Calculated properties

Calculations on the removal of one surface atom as SiH2(g) on H adsorbed on clean Si(111)-2×2 (adatom and rest-atom structure), 2.6 atoms/nm² (1.53 nm² supercell) with HSE06//r2SCAN+rVV10 (remark: not checked against measurements; a rebuilt layer, which a real surface needn't reach; an upper bound) yield an energy of removal at the most favourable site found, using surface ligands where any are needed of 5.34 eV.